Computed values

alpha-SnO (P4/nmm), interstitial H next to interstitial H, charge +2, C1 symmetry, local vibrational mode: the 2nd highest of 6, mainly a stretch of O-H; r²SCAN (remark: the structure may be metastable in r2SCAN; the neighbours' giving way would lower it by roughly 2%); 1D anharmonic fundamental frequency along this mode 2954 cm-1; first overtone ν$_{02}$ (anharmonic) 5578 cm-1; anharmonically corrected fundamental band position after H-to-D exchange 2213 cm-1; anharmonic H/D frequency ratio 1.335; anharmonic frequency shift relative to the harmonic value -9.0 %